First-principles data

## amorphous Al2O3 with 7.2 OH per nm², reaction C4H12NOSi* + H2 → C4H13NOSi + H* at a full inhibitor layer of bis(dimethylamino)dimethylsilane (bound by SiMe2(NMe2)2 + H* → SiC4H12N* + C2H7N; 1.8 per nm²), 1.11 nm² cell, gas at 10 Pa
transition-state theory on optB88-vdW//r²SCAN+rVV10 results
remark: r2SCAN+rVV10 missed its lab check on layers' densities and losses; an unconfirmed saddle; one patch of a glass that a learned potential made; the slab has a lower form; with estimated vibrations
Arrhenius activation energy for reaction from the adsorbed state (250 °C): 1.97 eV
log10 of the forward rate constant from the adsorbed state (s⁻¹) at 250 °C: -5.9
log10 of the reaction probability per surface collision at 250 °C: -21.6

## amorphous SiO2 with 4.1 OH per nm², reaction [C2F3O2]* + Hf(NMe2)4 → NMe2* + [C2F3O2]Hf(NMe2)3 (Hf(NMe2)4 = tetrakis(dimethylamido)hafnium) at a full inhibitor layer of CF3COOH (bound by CF3COOH + OH* → C2O2F3* + H2O; 3.4 per nm²), 1.45 nm² cell, gas at 10 Pa
transition-state theory on r²SCAN+rVV10 results
remark: not checked against measurements; a higher saddle may lie on the way; from a constrained structure, not a true saddle; one patch of a glass that a learned potential made; the slab has a lower form; with estimated vibrations
Arrhenius activation energy for reaction from the adsorbed state (250 °C): 0.02 eV
log10 of the prefactor of the reaction from the adsorbed state in s⁻¹ at 250 °C: 13.1
log10 of the forward rate constant from the adsorbed state (s⁻¹) at 250 °C: 12.9
log10 of the reaction probability per surface collision at 250 °C: -4.0